* Mg1 O6 Zn5 (space group #156), +1.5% biaxial strain in the (10-10) plane: DFT (PBEsol) theoretical bandgap energy 0.9 eV
* Nb1 O6 Pb1 Sn1 Zr1 (space group #44), +3% uniaxial strain along [100], other dimensions held: DFT (PBEsol) theoretical bandgap energy 0.0 eV
* Ga1 In1 Se1 Te1, 2D sheet: WC theoretical bandgap energy 0.4 eV
* Ti2N2ClBr (space group Pmm2): GW (G0W0@PBEsol) theoretical bandgap energy 1.6 eV